Simulation summary

Task: estimate the r2SCAN meta-GGA result for monoclinic K₄RuO₅ (space group C2).
Answer: V/N 18 Å³/atom

Task: estimate the anisotropic Eliashberg theory in r2SCAN result for Y3InN2 (space group P63/mmc).
Answer: T_c (anisotropic Eliashberg, r2SCAN, any SOC correction included) 3.9 K

Task: estimate the r2SCAN+U result for triclinic K₄CoMo₃O₁₂ (space group P-1).
Answer: formation energy from the elements -2.1 eV per atom

Q: What does r2SCANh give for Y₃In₂Ga₃O₁₂ garnet?
A: The formation energy from the elements is -2.8 eV per atom.

Q: What does r2SCAN+DMFT at 600 K with a fixed double counting, paramagnetic, with an assumed rate for phonons give for orthorhombic Mn₃Pd₅ (space group Cmmm)?
A: The DMFT-calculated specific electrical resistance at 600 K is 91 uOhm cm and the Seebeck coefficient S at T = 600 K from dynamical mean-field theory is 30.2 μV K⁻¹.

Q: What does r2SCAN meta-GGA give for orthorhombic ScTiGe₄ (space group Amm2)?
A: The λ_ep⟨(ħω)²⟩ in r²SCAN, including any correction for spin–orbit coupling is 167 meV², the r2SCAN logarithmically averaged phonon energy ħω_log, with the spin-orbit coupling correction if any is 19.8 meV and the J_d (clean limit) is 0.00 MA/cm².

Task: estimate the phonons alone in r2SCAN, at 300 K result for Y3Ti2N4 (space group C2/m).
Answer: electron mean free path λ at room temperature (r2SCAN, with any SOC correction) 5.6 nm and electron-phonon resistivity ρ_e-ph at room temperature 54.29 uOhm cm

Q: What does r2SCAN+U give for monoclinic CuPO₃F (copper monofluorophosphate) (space group P2₁/c)?
A: The mass density is 3.33 g/cm³ and the energy relative to the most stable decomposition products is 26 meV atom⁻¹.

Task: estimate the r2SCAN meta-GGA result for Ho2ZnSb4 (space group P-4m2) (remark: 4f moments left out).
Answer: magnetization M 0.0 μ_B/atom

Task: estimate the r2SCAN meta-GGA result for SrAl3 (space group P63/mmc).
Answer: V/N 22 Å³/atom

Task: estimate the r2SCAN+rVV10 result for orthorhombic Cs₂Te₃ (space group Cmc2₁).
Answer: mass density 4.83 g/cm³, energy relative to the most stable decomposition products -15 meV atom⁻¹ and cohesion energy 2.74 eV per atom

Task: estimate the r2SCAN meta-GGA result for MgNb2O6 (space group Pbcn).
Answer: r2SCAN-BTE phonon thermal conductivity at room temperature, maximised over all directions 8.18 W m⁻¹ K⁻¹ and increase in κ_L from natural abundance to isotopically pure at room temperature in r2SCAN 0.72 %